First-principles data

clean (100)-oriented MgO surface, F atom (bonded to 5 Mg of the surface) of the adsorbed product of the step WF6 → WF5* + F*, 0.71 nm⁻² coverage by r²SCAN+rVV10 (remark: the product may have lower forms) => shortest F–Mg bond length to the surface 2.11 Å, max. F-Mg bond length (adsorbate-substrate) 2.32 Å, height above the topmost non-hydrogen atom of the adsorbate-free surface -0.1 Å